Relaxed structures from a DFT study of Ta(HI)NI3 adsorbed on N-terminated ε-TaN(10-11)

They can include metastable forms and reference structures, such as a clean host or a free molecule. Learned potentials proposed many of the starting structures, and made any amorphous part.

A slab (HI4N49Ta49), relaxed in rev-vdW-DF2 with the first 56 atoms held:
103
Lattice="10.7408 0 0 0 10.4199 0 0 0 27.5" pbc="T T F"
N 3.712 1.023 6
N 9.083 3.628 6
N 3.712 6.233 6
N 9.083 8.838 6
Ta 5.541 0 6.553
Ta 0.17 2.605 6.553
Ta 5.541 5.21 6.553
Ta 0.17 7.815 6.553
Ta 2.224 0 6.961
N 7.594 0.559 6.961
Ta 7.594 2.605 6.961
N 2.224 3.164 6.961
Ta 2.224 5.21 6.961
N 7.594 5.769 6.961
Ta 7.594 7.815 6.961
N 2.224 8.374 6.961
Ta 9.648 0 7.369
Ta 4.277 2.605 7.369
Ta 9.648 5.21 7.369
Ta 4.277 7.815 7.369
N 0.735 1.023 7.922
N 6.106 3.628 7.922
N 0.735 6.233 7.922
N 6.106 8.838 7.922
N 5.292 1.023 8.447
N 10.662 3.628 8.447
N 5.292 6.233 8.447
N 10.662 8.838 8.447
Ta 7.12 0 9
Ta 1.75 2.605 9
Ta 7.12 5.21 9
Ta 1.75 7.815 9
Ta 3.803 0 9.408
N 9.174 0.559 9.408
Ta 9.174 2.605 9.408
N 3.803 3.164 9.408
Ta 3.803 5.21 9.408
N 9.174 5.769 9.408
Ta 9.174 7.815 9.408
N 3.803 8.374 9.408
Ta 0.486 0 9.816
Ta 5.857 2.605 9.816
Ta 0.486 5.21 9.816
Ta 5.857 7.815 9.816
N 2.315 1.023 10.369
N 7.685 3.628 10.369
N 2.315 6.233 10.369
N 7.685 8.838 10.369
N 6.872 1.023 10.894
N 1.501 3.628 10.894
N 6.872 6.233 10.894
N 1.501 8.838 10.894
Ta 8.7 0 11.447
Ta 3.33 2.605 11.447
Ta 8.7 5.21 11.447
Ta 3.33 7.815 11.447
N 5.386 3.159 11.85
Ta 0.016 7.804 11.849
N 0.004 0.556 11.865
Ta 0.012 2.597 11.853
Ta 5.381 5.204 11.856
N 0.017 5.76 11.855
N 5.379 8.366 11.856
Ta 5.385 10.408 11.853
Ta 2.073 10.411 12.247
Ta 7.45 2.608 12.268
Ta 2.074 5.218 12.268
Ta 7.434 7.813 12.262
N 3.897 1.026 12.794
N 9.262 3.628 12.808
N 3.897 6.242 12.799
N 9.275 8.837 12.811
N 8.407 6.207 13.317
N 8.412 0.995 13.417
N 3.061 3.606 13.358
N 3.052 8.82 13.353
Ta 4.987 2.6 13.906
Ta 10.338 5.234 13.918
Ta 4.968 7.804 13.935
Ta 10.344 10.417 13.981
N 1.616 0.575 14.195
Ta 1.506 2.587 14.221
N 6.967 3.205 14.274
Ta 6.856 5.218 14.256
N 1.611 5.821 14.27
Ta 1.492 7.81 14.259
N 6.988 8.383 14.319
Ta 6.811 10.389 14.252
Ta 9.094 7.801 14.601
Ta 3.669 0.032 14.669
Ta 8.987 2.668 14.691
Ta 3.702 5.22 14.679
N 5.358 0.975 15.145
N 0.021 3.662 15.206
N 5.363 6.174 15.164
N 10.724 8.721 15.172
N 10.032 1.106 15.756
Ta 0.253 2.36 16.767
I 2.759 4.261 17.195
I 2.415 0.291 17.268
I 8.415 3.616 17.421
I 0.42 1.993 19.713
H 9.698 2.685 20.065
